Calculated properties

Crystal, Space group, System, Theory, Remark, Result
Fr2NaInF6, "Fm-3m, cubic", "(110) face, 12.7 Å film", r2SCAN, -, CBM depth below vacuum 2.25 eV
NiTeO, "P4/nmm, tetragonal", "aluminum incorporated on the nickel sublattice, 1 in 8", PBEsol, -, a 3.800 Å; unit-cell parameter c 7.278 Å; average bond length at the dopant site (4 nearest neighbors) 1.847 Å; ΔV_atom/V_atom -0.095 %
Mo5S7SeTe2, -, "I substituting for Te (site 2 of 2) in a sheet, 25% I", WC, doubtful, E_vac − EF 4.30 eV
Sr5MgIn4, P4/mmm, -, r2SCAN, -, a 4.112 Å; unit-cell parameter c 20.13 Å; volumetric mass density 4.496 g cm⁻³; mean nearest-neighbor separation 3.521 Å; shortest interatomic distance 3.505 Å
GeSbF5, "P1, triclinic", -, vdW-DF3-opt2, doubtful: it relaxed to a cell whose proportions differ from the given one's by over 8%, volume per atom 15.7 A^3/atom
Ca4PbTe5, "I4/mmm, tetragonal", -, r2SCAN, -, a 4.538 Å; unit-cell parameter c 32.11 Å; volumetric mass density 5.050 g cm⁻³; mean nearest-neighbor separation 3.192 Å; shortest interatomic distance 3.181 Å
Sc3Rh2In3, "P-62m, hexagonal", -, PBEsol, -, electronic DOS in a window of about ±0.4 eV centered on the Fermi energy 0.618 states/eV per atom
NiV2S4, "C2/m, monoclinic", "(010) face, 6.3 Å film", PBEsol, -, electronic DOS in a window of about ±0.2 eV centered on the Fermi energy 0.759 states/eV per atom
YPSe4, "P-1, triclinic", -, HSE06+D3(BJ), -, electron effective mass 0.65 m0
Mg4Rh5Ge, P4/mmm, "(110) surface, 4.3 Å film", r2SCAN, -, E_vac − EF 4.13 eV
Ca2IrRhGa, C2, -, r2SCAN-L, -, electronic DOS in a window of about ±0.4 eV centered on the Fermi energy 0.463 states/eV per atom
AgCu3, "P4/mmm, tetragonal", "(110) face, 9.5 Å film", HSE06, -, electronic DOS in a window of about ±0.2 eV centered on the Fermi energy 0.200 states/eV per atom